First-principles data

GaCuPt4Ge (P4/mmm) was studied in a learned potential, which relaxed it where DFT didn't, where its volume V from ML-potential-only geometry optimization equals 14.77 Å³/atom, its formation energy E_f from a purely MLIP-based relaxation equals -0.462 eV atom⁻¹ and its MLIP E_hull (MLIP-relaxed structure) equals 6 meV atom⁻¹. BiSbTe (P4/nmm) was studied in a learned potential, which relaxed it where DFT didn't, where its volume V from ML-potential-only geometry optimization equals 30.01 Å³/atom, its formation energy E_f from a purely MLIP-based relaxation equals 0.055 eV atom⁻¹ and its MLIP E_hull (MLIP-relaxed structure) equals 166 meV atom⁻¹. Within the learned potential PET-MAD, at its own relaxed structure and not DFT's, Hg7Cd2Se (I-4m2) is found to have a volume V from ML-potential-only geometry optimization of 25.78 Å³/atom, a formation energy E_f from a purely MLIP-based relaxation of -0.084 eV atom⁻¹ and a MLIP E_hull (MLIP-relaxed structure) of 70 meV atom⁻¹. Within a learned potential, which relaxed it where DFT didn't, NaSb (P4/mmm) is found to have a volume V from ML-potential-only geometry optimization of 25.06 Å³/atom, a formation energy E_f from a purely MLIP-based relaxation of -0.374 eV atom⁻¹ and a MLIP E_hull (MLIP-relaxed structure) of 29 meV atom⁻¹. potassium dicyanamide (P2/c) was studied in a learned potential, which relaxed it where DFT didn't, where its volume V from ML-potential-only geometry optimization equals 12.88 Å³/atom, its formation energy E_f from a purely MLIP-based relaxation equals -0.151 eV atom⁻¹ and its MLIP E_hull (MLIP-relaxed structure) equals 81 meV atom⁻¹. SnLa2SbTe2 (P-4m2) was studied in a learned potential, which relaxed it where DFT didn't, where its volume V from ML-potential-only geometry optimization equals 30.34 Å³/atom, its formation energy E_f from a purely MLIP-based relaxation equals -1.375 eV atom⁻¹ and its MLIP E_hull (MLIP-relaxed structure) equals 18 meV atom⁻¹. Within the learned potential PET-MAD, at its own relaxed structure and not DFT's, CaHfO3 (Imma) is found to have a volume V from ML-potential-only geometry optimization of 12.84 Å³/atom, a formation energy E_f from a purely MLIP-based relaxation of -3.637 eV atom⁻¹ and a MLIP E_hull (MLIP-relaxed structure) of 23 meV atom⁻¹. Be3Pd13 (P1) was studied in a learned potential, which relaxed it where DFT didn't, where its volume V from ML-potential-only geometry optimization equals 13.51 Å³/atom, its formation energy E_f from a purely MLIP-based relaxation equals -0.199 eV atom⁻¹ and its MLIP E_hull (MLIP-relaxed structure) equals 110 meV atom⁻¹.